DFT results

Task: estimate the DD-RSH-CAM result for trigonal ZnTiF6 [No. 163].
Answer: theoretical minimum vertical band gap 10.38 eV

Q: What does PBEsol+D3 give for tetragonal Na2AlBO4 [No. 82]?
A: The enthalpy of formation is -2.65 eV/atom.

Q: What does r2SCAN+rVV10 give for monoclinic FeNb2Se6 [No. 12]?
A: The density of states N(E) averaged over approximately EF ± 0.2 eV is 0.206 states/eV per atom, the electron spin polarization in an energy window around EF is -7.68 % and the maximum local spin moment is 2.644 μ_B.

Task: estimate the PBEsol result for trigonal Lu2AsTe [No. 164].
Answer: atomic volume 24.4 Å3/atom

Task: estimate the r²SCAN result for orthorhombic CuIn3Bi3 [No. 42].
Answer: enthalpy of formation 0.16 eV/atom

Task: estimate the HSE06+BSE result for cubic BeTe [No. 216] (+4.5% shear strain between [110] and [001]).
Answer: refractive index at 589 nm including excitonic effects 3.019
In the lab, unstrained BeTe (F-43m) shows a refractive index of 2.65 (at 589 nm).

Task: estimate the r²SCAN result for Fe10Si [C2/m] (spins ferromagnetic) (remark: doubtful).
Answer: enthalpy of formation -0.10 eV/atom

Task: estimate the HSE06 result for Ti3GaC [Pm-3m].
Answer: density of states N(E) averaged over approximately EF ± 0.2 eV 0.399 states/eV per atom

Task: estimate the r²SCAN result for trigonal Ga5AlB2N8 [No. 156] (at 12 GPa).
Answer: hole effective mass mh* harmonically averaged over directions 0.687 m_0

Q: What does HSE06 give for orthorhombic Y2S3 [No. 70]?
A: The theoretical E_gap is 2.73 eV.
Measurements on Y2S3 (monoclinic, P21/m) find a band gap of 2.58 eV.

Q: What does r²SCAN give for monoclinic Cd3Hg2Se2Te3 [No. 8] (+1.6% biaxial strain in the (001) plane, other dimensions held)?
A: The mean nearest-neighbour (NN) spacing is 2.768 Å, the min. Cd–1NN distance is 2.672 Å and the largest Cd–ligand distance in the first coordination shell is 2.852 Å.

Q: What does AFQMC give for tetragonal CaF2 [No. 136]?
A: The cohesive energy is 5.330 eV/atom.
Measurements on CaF2 (Fm-3m) find a cohesive energy of 374 kcal/mol.